1. zincblende ZnSe, selenium-site nitrogen next to selenium-site chlorine (N_Se–Cl_Se), charge 0, atom: Cl with 4 Zn at 2.52 to 3.16 Å, part of the defect: HSE06 ΔSCF on r²SCAN geometries (remark: such values missed their lab check, which had only other elements) Cl 2p XPS chemical shift vs. Cl on the Se site (q = +1) -0.43 eV
2. zincblende ZnS, sulfur vacancy next to sulfur-site chlorine (V_S–Cl_S), charge +1, atom: Cl with 4 Zn at 2.50 to 2.85 Å, part of the defect: r²SCAN ΔSCF (remark: such values missed their lab check, which had only other elements) Cl 2p XPS chemical shift vs. Cl on the S site (q = +1) -0.26 eV, initial-state term of ΔEB(Cl 2p) (reference: Cl on the S site, defect charge +1) -0.25 eV, Cl 2p XPS shift due to final-state effects (referenced to chlorine substituting for sulfur in the +1 charge state) -0.01 eV
3. monoclinic ZrO2, zirconium-site niobium next to oxygen-site chlorine (Nb_Zr–Cl_O), charge -2, on the O site with 3 Zr at 2.05 to 2.16 Å, atom: Cl with 3 Zr at 2.45 to 3.27 Å, 1 Nb at 2.46 Å and 8 O at 2.67 to 3.14 Å, part of the defect: r²SCAN ΔSCF (remark: such values missed their lab check, which had only other elements) Cl 2p XPS chemical shift vs. Cl on the O site (q = +1) -0.95 eV, initial-state term of ΔEB(Cl 2p) (reference: Cl on the O site, defect charge +1) -0.82 eV, Cl 2p XPS shift due to final-state effects (referenced to chlorine substituting for oxygen in the +1 charge state) -0.13 eV
4. α-Al2O3 (space group R-3c), Cl on O's site next to Ga on Al's site, charge -1, atom: Cl with 3 Al at 2.13 to 2.23 Å, 1 Ga at 2.55 Å and 4 O at 2.69 to 2.74 Å, part of the defect: HSE06 ΔSCF on r²SCAN geometries (remark: such values missed their lab check, which had only other elements) Cl 2p XPS chemical shift vs. Cl on the O site (q = +1) -1.61 eV
5. 4H-SiC, carbon-site chlorine next to silicon-site aluminum (Cl_C–Al_Si), 4H polytype, charge 0, on the Si site with 4 C at 1.89 to 1.90 Å and the C site with 4 Si at 1.88 to 1.90 Å, atom: Cl with 3 Si at 2.23 to 2.60 Å and 1 Al at 2.28 Å, part of the defect: PBEsol ΔSCF on r²SCAN geometries (remark: such values missed their lab check, which had only other elements) Cl 2p XPS chemical shift vs. Cl on the C site (q = +3) -1.59 eV